DFT results

Sc$_{3}$GeTe$_{2}$ (space group No. 15) by r2SCAN → D(E) averaged from about 0.4 eV below to about 0.4 eV above E$_{F}$ 0.394 states/eV per atom
(11$\bar{2}$0) ZnV$_{4}$C$_{2}$S surface (space group No. 187), film thickness 7.5 Å by PBEsol → surface energy σ 2.6 J m-2
AuAgLa$_{3}$ (space group No. 63) by HSE06 → D(E) averaged from about 0.4 eV below to about 0.4 eV above E$_{F}$ 0.892 states/eV per atom, maximum phonon frequency at Γ (simulation cell) 103.0 cm⁻¹
Al$_{2}$Ir$_{3}$Mo (space group No. 123) by PBEsol → lowest optical phonon frequency at Γ (imaginary shown as negative) 95.14 cm⁻¹
(0001) C40 niobium disilicide surface, film thickness 13.1 Å by r2SCAN → D(E) averaged from about 0.2 eV below to about 0.2 eV above E$_{F}$ 0.609 states/eV per atom
CsH$_{4}$MnO$_{2}$F$_{4}$ (space group No. 15) by DD-RSH-CAM (remark: doubtful) → computed largest energy gap near the Fermi level 9.003 eV
(010) NbHf$_{2}$Sc$_{3}$N$_{6}$ surface (space group No. 12), film thickness 14.1 Å by LDA → workfunction 2.6 eV
CdK$_{2}$Cl$_{2}$Br$_{2}$ (space group No. 139) by HSE06 → computed band gap 4.1 eV
MoGeSi (space group P4/mmm) by TM (remark: doubtful: it includes the strain energy of another functional's geometry) → E$_{f}$ -0.5 eV per atom
Al$_{7}$AuLa$_{2}$ (space group No. 99), substitutional lead on the aluminum site (site 2 of 5), 1 in every 28 substituted by OFR2 → D(E) averaged from about 0.4 eV below to about 0.4 eV above E$_{F}$ 0.409 states/eV per atom
zinc selenide (space group No. 160) by PET-OMat-S+D3(BJ) (machine-learned potential) → E$_{f}$ -0.7 eV per atom; vs measured: ZnSe (F-43m): formation enthalpy -163 kJ/mol (298 K)
Fe$_{2}$BaH$_{6}$, (10$\bar{1}$1) thin film, approximately 9 Å thick, indexed in the unit cell of the ordered structure by vdW-DF-cx → D(E) averaged from about 0.2 eV below to about 0.2 eV above E$_{F}$ 0.239 states/eV per atom, DOS spin polarization near E$_{F}$ -39.83 %, largest atomic spin magnetic moment 2.656 μB
(10$\bar{1}$0) Nb$_{2}$ScB$_{6}$ surface (space group No. 191), film thickness 18.6 Å by r2SCAN+D3(BJ) → workfunction 4.9 eV
Pd$_{5}$Na$_{10}$S$_{9}$O (space group No. 8), two solute atoms near each other by HSE06 → cell length a 10.37 Å, lattice parameter b 17.48 Å, lattice parameter c 10.74 Å, shortest O···O pair distance d$_{min}$ 2.712 Å
In$_{3}$MgLa$_{4}$ (space group No. 166) by HSE06 → D(E) averaged from about 0.4 eV below to about 0.4 eV above E$_{F}$ 0.564 states/eV per atom
Y2Pt3Cu (space group P63/mmc), (10-10) surface, 4.7 Å film by HSE06 → workfunction 3.5 eV